Simulation summary

crystal & space group & case & method & remark & WF [eV] \\
\hline
Mg3Ag3Zn2 & Immm, No. 71 & (100) face, d_slab = 5.0 Å & GGA-PBEsol & - & 3.91 \\
NbCu2 & - & (110)-cut slab, t_film ≈ 10 Å, surface ∥ parent {100}_cubic, outermost Cu → Co & HSE06 hybrid DFT & - & 4.34 \\
NiCu5 & C2/m & (100) surface, 3.8 Å film & r2SCAN meta-GGA & - & 4.51 \\
CoNi2Te2 & Ibam, No. 72 & (010) face, d_slab = 10.4 Å & MS-B86bl & - & 4.24 \\
LaPt2SnP & P4/nmm, No. 129 & (110) face, d_slab = 8.9 Å & HSE06 hybrid DFT & - & 4.06 \\
Co2Pd6Ni & Fmmm, No. 69 & (100) face, d_slab = 7.6 Å & HSE06 hybrid DFT & - & 4.69 \\
AuCu4 & Immm & (010) surface, 7.1 Å film & DFT-LDA & - & 4.86 \\
NpOI & P4/nmm, No. 129 & atomically thin sheet, number of layers: 2 & rVV10+SOC & doubtful & 3.82 \\
Au5Ag6Ga & - & (001)-cut slab, ~12 Å slab cut parallel to the {110} planes of the tetragonal parent structure & GGA-PBEsol & - & 4.75 \\
ZrRh5Al4 & - & (101) film, about 9 Å thick (on the ordered crystal's own axes), with Ga for the outermost Al & r2SCAN meta-GGA & - & 3.93 \\
TiV2Ir & Ama2, No. 40 & (110) face, d_slab = 5.9 Å & vdW-DF-C09 & - & 3.64 \\
TaMn2Si & Fm-3m, No. 225 & (110) face, d_slab = 4.1 Å & HISS & doubtful & 4.37 \\
La3Ni3Ge2 & - & (001)-cut slab, thickness: approx. 8 Å, indexing: ordered cell, substitution: Y for outermost La & HSE06 hybrid DFT & - & 4.15 \\
AgCu4Zn5 & P4/mmm, No. 123 & (110) face, d_slab = 4.0 Å & HSE06 hybrid DFT & - & 4.33 \\
SrRuPF & P4/nmm & (100) surface, 14.0 Å film & r2SCAN+SOC & - & 3.50 \\
Zr2InAl & P4/mmm, No. 123 & (110) face, d_slab = 4.3 Å & HSE06 hybrid DFT & - & 3.66 \\